First-principles data

- amorphous Al2O3 with 7.2 OH per nm², MoO2Cl2 adsorbed on a full inhibitor layer of butyl(dimethylamino)dimethylsilane (bound by SiMe2(nBu)(NMe2) + H* → SiC6H15* + C2H7N; 2.7 per nm²), less one molecule per cell,, 1.11 nm² cell: optB88-vdW//r²SCAN+rVV10 (remark: not checked against measurements; includes a rearrangement of the surface; one patch of a glass that a learned potential made; the reference layer relaxed to a lower form; the slab has a lower form) molecular E_ads, negative for exothermic adsorption -0.98 eV
- clean (0001) surface of ruthenium, bis(ethylcyclopentadienyl)ruthenium adsorbed on a full inhibitor layer of diethyl sulfide (bound by Et2S → C2H5S* + C2H5*; 2.5 per nm²), less one molecule per cell,, A = 1.57 nm² per cell: rev-vdW-DF2//r²SCAN+rVV10 (remark: not checked against measurements; the inhibitors move aside, over an unknown barrier) molecular E_ads, negative for exothermic adsorption -0.68 eV
- methylated a-SiO2 (SiOCH model) with 2.8 Si-CH3 and 1.4 OH per nm², (cyclopentadienyl)tris(dimethylamido)hafnium adsorbed, A = 1.45 nm² per cell: HSE06-D3(BJ)//r²SCAN+rVV10 (remark: not checked against measurements; one patch of a glass that a learned potential made; the slab may have a lower form) molecular E_ads, negative for exothermic adsorption -1.09 eV
- hydroxylated m-ZrO2(-111) surface (4.5 bridging OH/nm²), MoCl5 adsorbed on a full inhibitor layer of (dimethylamino)trimethylsilane (bound by SiMe3(NMe2) + H* → SiC3H9* + C2H7N; 3.0 per nm²), less one molecule per cell,, A = 1.33 nm² per cell: optB88-vdW//r²SCAN+rVV10 (remark: not checked against measurements; includes a rearrangement of the surface) molecular E_ads, negative for exothermic adsorption -1.98 eV
- bare a-HfO2, MoO2Cl2 adsorbed on a full inhibitor layer of (dimethylamino)trimethylsilane (bound by SiMe3(NMe2) → SiC3H9* + C2H6N*; 0.8 per nm²), A = 1.19 nm² per cell: HSE06-D3(BJ)//r²SCAN+rVV10 (remark: not checked against measurements; includes a rearrangement of the surface; one patch of a glass that a learned potential made) molecular E_ads, negative for exothermic adsorption -1.78 eV
- clean (100) surface of TiN, bis(cyclopentadienyl)ruthenium adsorbed on a full inhibitor layer of acetic acid (bound by AcOH → C2H3O2* + ½ H2; 5.6 per nm²), less one molecule per cell,, A = 1.78 nm² per cell: optB88-vdW//r²SCAN+rVV10 (remark: not checked against measurements) molecular E_ads, negative for exothermic adsorption -1.22 eV
- amorphous Si3N4 with 4.3 NH2 and 4.3 NH per nm², (1-ethyl-1,4-cyclohexadiene)(ethylbenzene)ruthenium adsorbed on a full inhibitor layer of acetic acid (bound by AcOH + NH2* → C2H3O2* + NH3; 4.3 per nm²), 1.16 nm² cell: optB88-vdW//r²SCAN+rVV10 (remark: not checked against measurements; crowded by its periodic images; one patch of a glass that a learned potential made; the slab has a lower form) molecular E_ads, negative for exothermic adsorption -1.25 eV
- Cu2O(100) with a bridging OH density of 5.6 nm⁻², as a model of the native oxide on Cu, Mo(CO)6 adsorbed, A = 1.43 nm² per cell: rev-vdW-DF2//r²SCAN+rVV10 (remark: not checked against measurements) molecular E_ads, negative for exothermic adsorption -0.40 eV
- wurtzite CoO(0001) with 5.7 bridging OH per nm² (a model of cobalt's native oxide), H2 adsorbed, 1.40 nm² cell: HSE06-D3(BJ)//r²SCAN+rVV10 (remark: not checked against measurements) molecular E_ads, negative for exothermic adsorption -0.12 eV
- clean (110) surface of tungsten, (cyclopentadienyl)tris(dimethylamido)hafnium adsorbed on a full inhibitor layer of butanoic acid (bound by nPrCOOH → C4H7O* + O* + ½ H2; 4.0 per nm²), A = 1.48 nm² per cell: rev-vdW-DF2//r²SCAN+rVV10 (remark: not checked against measurements) molecular E_ads, negative for exothermic adsorption -0.88 eV
- amorphous MoO3 with 4.1 OH/nm² (model of the native oxide on Mo), (cyclopentadienyl)tris(dimethylamido)hafnium adsorbed, A = 1.46 nm² per cell: rev-vdW-DF2//r²SCAN+rVV10 (remark: not checked against measurements; an electron probably moves on adsorption; one patch of a glass that a learned potential made) molecular E_ads, negative for exothermic adsorption -1.11 eV
- clean (111) surface of iridium, butanethiol adsorbed, A = 1.02 nm² per cell: optB88-vdW//r²SCAN+rVV10 (remark: not checked against measurements) molecular E_ads, negative for exothermic adsorption -1.69 eV